Simulation summary

Q: What does PBEsol on HSE06 geometries give for a Be–B defect pair (Be_C–B_C) in cubic diamond (carbon) (charge 0, spin 1/2, about Cs symmetry, nucleus: C with 4 C at 1.50 to 1.55 Å, 1.5 Å from the atom with the most spin, mean of 2 alike) (remark: probably depends on the cell's size)?
A: The isotropic ¹³C hyperfine coupling constant is -3.85 MHz, the anisotropic ¹³C HFC A_aniso (A∥ = A_iso + 2A_aniso) is 2.33 MHz and the Voronoi spin population of the atom is 0.013 electrons.

Q: What does PBEsol on HSE06 geometries give for a Be–As defect pair (Be_Si–As_Si) in 4H-silicon carbide (4H polytype, charge 0, spin 1/2, on the hexagonal site of Si and the quasi-cubic site of Si, about C1 symmetry, nucleus: C with 3 Si at 1.86 Å, with the most spin)?
A: The isotropic ¹³C hyperfine coupling constant is 45.6 MHz, the anisotropic ¹³C HFC A_aniso (A∥ = A_iso + 2A_aniso) is 38.9 MHz and the Voronoi spin population of the atom is 0.425 electrons.